MgGe2O5 [P-1, no. 2] by MACE-MPA-0 (machine-learned potential) => cell volume per atom 10.5 Å³ per atom